Calculated properties

AgI [Fm-3m] | PBE | conduction-band effective mass 0.27 m_0 [experiment: AgI (phase not stated): electron mass 0.53 m_e (weighted average over directions)]
HLaO [Fddd, orthorhombic], at 12 GPa | r2SCAN+SOC | conduction-band effective mass 0.52 m_0
Zn2Cl3Br [P3m1] | GLLB-SC | conduction-band effective mass 0.40 m_0
high quartz (silica), +1.2% biaxial strain in the (10-10) plane | r²SCAN | conduction-band effective mass 0.52 m_0 [experiment: SiO2 (amorphous): electron mass 0.5 m_e (film, tunnelling effective mass, thermally grown thin oxide, Fowler-Nordheim tunnelling)]
ordered In0.5GaAl0.5O3 [R3, rhombohedral] | PBE | conduction-band effective mass 0.24 m_0
Ba2O6SnTi [P4/mmm, tetragonal], +1% biaxial strain in the (110) plane | r²SCAN (remark: doubtful) | conduction-band effective mass 0.73 m_0
ordered In0.5Ga0.5P0.75As0.25 [R3m, rhombohedral], -3% uniaxial strain along [0001] | rSCAN | conduction-band effective mass 0.18 m_0
KCuBrI [R3m], at 1.5 GPa | GLLB-SC | conduction-band effective mass 0.27 m_0